Computed values

CaMg3Rh2 (P6/mmm) by DFT-r2SCAN -> mean Bader charge on calcium atoms 1.38 e, mean Bader charge on magnesium atoms 1.39 e, mean Bader charge on rhodium atoms -2.78 e
ScPd6Al5 (Cmmm) by DFT-r2SCAN -> mean Bader charge on scandium atoms 1.63 e, mean Bader charge on palladium atoms -1.67 e, mean Bader charge on aluminum atoms 1.67 e
V6SiSb (Pm-3) by DFT-r2SCAN -> mean Bader charge on vanadium atoms 0.46 e, mean Bader charge on silicon atoms -1.35 e, mean Bader charge on antimony atoms -1.43 e
ScPd2 (C2/m) by DFT-r2SCAN -> mean Bader charge on scandium atoms 1.62 e, mean Bader charge on palladium atoms -0.81 e
Y10PdAl3 (P63/mmc) by DFT-r2SCAN -> mean Bader charge on yttrium atoms 0.99 e, mean Bader charge on palladium atoms -2.87 e, mean Bader charge on aluminum atoms -2.12 e
HfCu3Zn (P21/m) by DFT-r2SCAN -> mean Bader charge on hafnium atoms 1.62 e, mean Bader charge on copper atoms -0.54 e, mean Bader charge on zinc atoms 0.01 e
Ba4SnSb (I41/amd) by DFT-r2SCAN -> mean Bader charge on barium atoms 1.15 e, mean Bader charge on tin atoms -2.48 e, mean Bader charge on antimony atoms -2.13 e
ScFeIr (Imma) by DFT-r2SCAN -> mean Bader charge on scandium atoms 1.59 e, mean Bader charge on iron atoms 0.05 e, mean Bader charge on iridium atoms -1.64 e
Ru-1212 (Sr2GdCu2RuO8) (P4/mbm) by r2SCAN+U -> mean Bader charge on strontium atoms 1.64 e, mean Bader charge on gadolinium atoms 2.14 e, mean Bader charge on copper atoms 1.12 e, mean Bader charge on ruthenium atoms 2.10 e, mean Bader charge on oxygen atoms -1.22 e
La2PdSi2 (C2/m) by DFT-r2SCAN -> mean Bader charge on lanthanum atoms 1.47 e, mean Bader charge on palladium atoms -1.06 e, mean Bader charge on silicon atoms -0.94 e
Y2Rh (C2/m) by DFT-r2SCAN -> mean Bader charge on yttrium atoms 1.19 e, mean Bader charge on rhodium atoms -2.37 e
MnFeCoGa (Pmmm) by DFT-r2SCAN -> mean Bader charge on manganese atoms 0.38 e, mean Bader charge on iron atoms 0.04 e, mean Bader charge on cobalt atoms -0.24 e, mean Bader charge on gallium atoms -0.19 e
C10H20O2 (P21) by r2SCAN+rVV10 -> mean Bader charge on carbon atoms 0.11 e, mean Bader charge on hydrogen atoms 0.06 e, mean Bader charge on oxygen atoms -1.21 e
SrCu2S2 (Fddd) by DFT-r2SCAN -> mean Bader charge on strontium atoms 1.50 e, mean Bader charge on copper atoms 0.43 e, mean Bader charge on sulfur atoms -1.18 e
Sc5TiPt6 (Immm) by DFT-r2SCAN -> mean Bader charge on scandium atoms 1.68 e, mean Bader charge on titanium atoms 1.62 e, mean Bader charge on platinum atoms -1.67 e
CrMnAs (F-43m) by DFT-r2SCAN -> mean Bader charge on chromium atoms 0.69 e, mean Bader charge on manganese atoms 0.32 e, mean Bader charge on arsenic atoms -1.02 e
C21H14N2O2 (P-1) by r2SCAN+rVV10 -> mean Bader charge on carbon atoms 0.04 e, mean Bader charge on hydrogen atoms 0.08 e, mean Bader charge on oxygen atoms -0.51 e, mean Bader charge on nitrogen atoms -0.49 e
Ag2TeSe4 (Pbam) by r2SCAN+rVV10 -> mean Bader charge on silver atoms 0.37 e, mean Bader charge on tellurium atoms 0.65 e, mean Bader charge on selenium atoms -0.35 e
Er6MnTe2 (P-62m) by r2SCAN+rVV10 -> mean Bader charge on erbium atoms 0.96 e, mean Bader charge on manganese atoms -2.29 e, mean Bader charge on tellurium atoms -1.73 e
FrKSb3 (Fmmm) by r2SCAN+rVV10 -> mean Bader charge on francium atoms 0.73 e, mean Bader charge on potassium atoms 0.78 e, mean Bader charge on antimony atoms -0.50 e
Rh2CuAl3 (Cmmm) by DFT-r2SCAN -> mean Bader charge on rhodium atoms -2.40 e, mean Bader charge on copper atoms -1.05 e, mean Bader charge on aluminum atoms 1.95 e
Lu3Ir2Ge3 (Cmcm) by DFT-r2SCAN -> mean Bader charge on lutetium atoms 1.67 e, mean Bader charge on iridium atoms -1.63 e, mean Bader charge on germanium atoms -0.59 e
Zr3Au2Zn (P4/mmm) by DFT-r2SCAN -> mean Bader charge on zirconium atoms 1.42 e, mean Bader charge on gold atoms -1.62 e, mean Bader charge on zinc atoms -1.02 e
VPd5Cu2 (Pbam) by DFT-r2SCAN -> mean Bader charge on vanadium atoms 1.26 e, mean Bader charge on palladium atoms -0.33 e, mean Bader charge on copper atoms 0.19 e